First-principles data

- hexagonal Co4NiPt in P6/mmm, hexagonal: r²SCAN net magnetic moment μ 1.52 Bohr magnetons per atom
- orthorhombic InPrSe2 in Amm2, orthorhombic: HSE06 net magnetic moment μ 0.50 Bohr magnetons per atom
- monoclinic IrMnTe4 in P2/m, monoclinic: rVV10 net magnetic moment μ 0.48 Bohr magnetons per atom
- monoclinic Cl4MoOTl in C2, monoclinic, (100) biaxial strain, ε = +0.75%: HSE06 net magnetic moment μ 0.14 Bohr magnetons per atom
- trigonal ReS3TeV in P3m1, trigonal, in the unit cell of MoReS3Te: r2SCAN+D3(BJ) net magnetic moment μ 0.21 Bohr magnetons per atom
- hexagonal Cu3Ni2Zn in P6/mmm, hexagonal, in the unit cell of MgNi2Cu3: WC net magnetic moment μ 0.00 Bohr magnetons per atom
- rhombohedral AuNi4 in R-3m, rhombohedral, under 2 GPa pressure: HSEsol (remark: doubtful: the cell isn't fully relaxed) net magnetic moment μ 0.71 Bohr magnetons per atom
- infinite-layer LaNiO2, (100) biaxial strain, ε = -2%: r²SCAN net magnetic moment μ 0.23 Bohr magnetons per atom